LuZrZn6 in No. 187
functional: HSE06
calculated E_gap: 0.0 eV

La2PtAu in No. 166
functional: HSE06
electronic density of states near the Fermi level (within about 0.2 eV): 0.495 states/eV per atom
average v_F: 5.257 10⁵ m/s
G_H: 21.38 GPa
Hill Young's modulus E_H: 57.65 GPa
elastic stiffness c11: 92.12 GPa
elastic stiffness c12: 43.41 GPa